Simulation summary

According to r2SCAN+rVV10, the reaction N-H* + SiH2I2 → N-SiH2I* + HI on a-Si₃N₄ slab terminated by NH₂ (4.3 nm⁻²) and NH (4.3 nm⁻²) (1.16 nm² supercell) (remark: its edge-sharing tetrahedra may be unusually reactive; one patch of a glass that a learned potential made; the slab has a lower form) has a d_Si-N (new bond, product state) of 1.70 Å.